GGA-PBEsol predicts that Ga1 In2 P1 Sb2 (Imm2) has a bulk modulus B0 of 52 GPa.